tetragonal Nb5MoRu4 (P4/mmm, no. 123) was studied in WC, where its electronic DOS in a window of about ±0.2 eV centered on the Fermi energy equals 1.126 states/eV per atom. Within HSE12s, tetragonal MgSc3Pt2 (P4/mmm, no. 123) is found to have an electronic DOS in a window of about ±0.2 eV centered on the Fermi energy of 0.426 states/eV per atom. Within DFT (r2SCAN), rhombohedral FeNbO3 (R-3, no. 148) is found to have an electronic DOS in a window of about ±0.2 eV centered on the Fermi energy of 0.388 states/eV per atom, a spin polarization P close to the Fermi level of -98.17 % and a maximum site-projected spin moment of 3.599 μB. cubic MoCr4Al (F-43m, no. 216) was studied in r2SCAN+rVV10, where its electronic DOS in a window of about ±0.2 eV centered on the Fermi energy equals 0.543 states/eV per atom. Within DFT (LDA), cubic Tl2WBr6 (Fm-3m, no. 225) (-3% (111) biaxial strain, out-of-plane dimension fixed) is found to have an electronic DOS in a window of about ±0.2 eV centered on the Fermi energy of 0.981 states/eV per atom. Within hybrid DFT (HSE06), hexagonal ordered Ti2Sn0.5Si0.5N (P-6m2, no. 187) is found to have an electronic DOS in a window of about ±0.2 eV centered on the Fermi energy of 0.413 states/eV per atom, a Hill shear modulus of 90.99 GPa, a VRH-averaged elastic modulus E of 234.3 GPa, a stiffness matrix element C11 of 267.1 GPa, a stiffness matrix element C12 of 128.6 GPa and a stiffness matrix element C13 of 135.6 GPa. YPd5Al2 (I4/mmm) (at 10 GPa) was studied in DFT (r2SCAN), where its electronic DOS in a window of about ±0.2 eV centered on the Fermi energy equals 0.240 states/eV per atom. Within optB88-vdW, 1T-NbSe2 (uniaxial [11-20] strain of +1.2%) is found to have an electronic DOS in a window of about ±0.2 eV centered on the Fermi energy of 0.655 states/eV per atom, an average band velocity magnitude at EF of 4.177 10⁵ m/s, an E_strained − E_unstrained of 1.199 meV atom⁻¹ and a σ_uniaxial (tensile > 0) of 1.281 GPa.